Simulation summary

With MACE-MPA-0 (machine-learned potential), we obtain for intermetallic CoNiCu [Imm2] a polycrystalline shear modulus in the Voigt-Reuss-Hill approximation of 81.58 GPa, a polycrystalline Young's modulus (Hill) of 211.6 GPa, a ν (Hill average) of 0.297, a polycrystalline longitudinal elastic wave velocity vl of 5.634 km/s, a vt (polycrystal) of 3.027 km/s and an elastic Debye temperature θD of 448.9 K.

With HSE06, we obtain for silver indium antimonide (AgIn2Sb) [Cm] a calculated energy band gap of 0.00 eV.